First-principles data

Within r2SCAN meta-GGA, Zn4Hg4TeSSe6 (space group Pm) is found to have an average nearest-neighbor distance around S (CN = 4) of 2.513 Å and an average nearest-neighbor distance around Te (CN = 4) of 2.723 Å. CaGe₂LaPd₄ (space group P6̄m2, No. 187) was studied in SG4, where its density of states within about 0.4 eV of the Fermi energy equals 0.575 states/eV per atom. Within revTPSS, a neutral Ga_Mg center (next to 8 Au, 2 Ga and 4 Mg) in Au₆GaMg₅ (space group C2/m, No. 12) (supercell of 24 atoms) (remark: doubtful) is found to have a density of states within about 0.4 eV of the Fermi energy of 0.329 states/eV per atom. The (110) surface of AgCu4Zn5 (space group P4/mmm) (6.0 Å film) was studied in SG4 (remark: doubtful: it includes the strain energy of another functional's geometry), where its surface energy γ equals 1.43 J/m^2.